According to DFT-LDA, C14 Co3Nb2Si (compare: elements) has a theoretical band gap in LDA of 0.00 eV.

According to DFT-LDA, Zn2Sn2Sb3P in C2 (compare: elements) has a theoretical band gap in LDA of 0.00 eV.